Calculated properties

[HSE06 on r2SCAN+rVV10 geometries] a 5-layer stack of InSe in AbbA CaaC BccB CaaC AbbA stacking, sites lettered from the bottom, anions in capitals (remark: not checked against measurements): ΔV (electrostatic potential averaged over atomic sites, layer 2 − layer 1, counted from the bottom) = 13.3 mV, ΔV (electrostatic potential averaged over atomic sites, layer 3 − layer 2, counted from the bottom) = 1.0 mV, ΔV (electrostatic potential averaged over atomic sites, layer 4 − layer 3, counted from the bottom) = -0.9 mV, ΔV (electrostatic potential averaged over atomic sites, layer 5 − layer 4, counted from the bottom) = -13.3 mV
[LDA] 4-layer GaSe with stacking sequence AbbA-BccB-CaaC-AccA, anion positions in capital letters, lowest atomic plane first (remark: not checked against measurements): ΔV (electrostatic potential averaged over atomic sites, layer 2 − layer 1, counted from the bottom) = -21.2 mV, ΔV (electrostatic potential averaged over atomic sites, layer 3 − layer 2, counted from the bottom) = -31.3 mV, ΔV (electrostatic potential averaged over atomic sites, layer 4 − layer 3, counted from the bottom) = -9.2 mV
[LDA] 6-layer stack of BN in Ab Bc Ca Ab Ca Bc stacking, anion positions in capital letters, lowest atomic plane first (remark: not checked against measurements): ΔV (electrostatic potential averaged over atomic sites, layer 2 − layer 1, counted from the bottom) = 163.4 mV, ΔV (electrostatic potential averaged over atomic sites, layer 3 − layer 2, counted from the bottom) = 147.9 mV, ΔV (electrostatic potential averaged over atomic sites, layer 4 − layer 3, counted from the bottom) = 141.7 mV, ΔV (electrostatic potential averaged over atomic sites, layer 5 − layer 4, counted from the bottom) = -141.8 mV, ΔV (electrostatic potential averaged over atomic sites, layer 6 − layer 5, counted from the bottom) = -163.5 mV
[optB86b-vdW] a 5-layer stack of H-MoTe2 in AbA CaC BcB CaC AbA stacking, sites lettered from the bottom, anions in capitals (remark: not checked against measurements): ΔV (electrostatic potential averaged over atomic sites, layer 2 − layer 1, counted from the bottom) = 63.6 mV, ΔV (electrostatic potential averaged over atomic sites, layer 3 − layer 2, counted from the bottom) = 54.2 mV, ΔV (electrostatic potential averaged over atomic sites, layer 4 − layer 3, counted from the bottom) = -54.2 mV, ΔV (electrostatic potential averaged over atomic sites, layer 5 − layer 4, counted from the bottom) = -63.6 mV